Calculated properties

| crystal | case | theory | remark | transition-state energy relative to that on the clean surface, both referenced to the gas phase [eV] |
|---|---|---|---|---|
| the reaction MoCp2Cl2* → Mo(cyclo[CCHCHCHCH])CpCl2* + H* on Mo(110) precovered with 1.7 (Cp) per nm² | 1.75 nm² cell | r²SCAN+rVV10//rev-vdW-DF2 | the same calculation in rev-vdW-DF2 missed its lab check on clean surfaces' barriers; the barrier may be too low, as DFT didn't follow the whole path | 0.27 |
| the reaction SiH3CH3* → SiH2CH3* + H* on Si-terminated NiSi2(111) precovered with 9.5 Cl per nm² | 1.15 nm² cell | optB88-vdW//rev-vdW-DF2 | the same calculation in rev-vdW-DF2 missed its lab check on clean surfaces' barriers; the surface itself rearranges; the layer rearranges into a higher form than its reference, and a lower one may exist; it binds differently on the clean surface | 0.98 |
| the reaction N2H4* → NH2NH* + H* on Ir(111) precovered with 1.9 (EtCp) per nm² | 1.61 nm² cell | rev-vdW-DF2 | this method missed its lab check on clean surfaces' barriers; the clean surface's cell may differ in width | 0.48 |
| the reaction Rh(C2H4)2(acac)* → Rh(CH3C(O)CHC(CH2)O)(C2H4)2* + H* on Rh(111) precovered with 10.2 Si per nm² | 1.57 nm² cell, acac: acetylacetonate | r²SCAN+rVV10//rev-vdW-DF2 | the same calculation in rev-vdW-DF2 missed its lab check on clean surfaces' barriers; the surface itself rearranges; the slab's lower magnetic state isn't used; the clean surface's value is doubtful; it binds differently on the clean surface | -0.44 |
| reaction N2H4* → 2 NH2* on Ru(0001) precovered with 1.3 dmbd per nm² | 1.59 nm² cell, dmbd: 2,3-dimethylbutadiene | optB88-vdW//rev-vdW-DF2 | the same calculation in rev-vdW-DF2 missed its lab check on clean surfaces' barriers; the clean surface's cell may differ in width | 0.39 |
| Si2Cl6* → 2 SiCl3* step on the Ni/Si-terminated NiSi(111) surface at a precoverage of 6.9 CO per nm² | slab area 1.16 × 10⁻¹⁴ cm² per cell | optB88-vdW//rev-vdW-DF2 | the same calculation in rev-vdW-DF2 missed its lab check on clean surfaces' barriers; the surface itself rearranges; only an estimate, as no saddle converged; the clean surface's value is doubtful; it binds differently on the clean surface | 1.66 |
| the reaction SiH3N(CH3)2* → SiH2N(CH3)2* + H* on Si-terminated CoSi2(111) precovered with 3.6 CO per nm² | 1.12 nm² cell | rev-vdW-DF2 | this method missed its lab check on clean surfaces' barriers; the clean surface was searched harder than the layer; the clean surface's value is doubtful | 0.19 |
| WOF4(ads) → WF4(ads) + O(ads) on WSi2(112) (tetragonal, Si termination, H precoverage 7.2 nm⁻²) | slab area 1.24 × 10⁻¹⁴ cm² per cell | RPBE//rev-vdW-DF2 | DFT didn't follow the whole path; it binds differently on the clean surface; the clean surface's value is doubtful | 0.04 |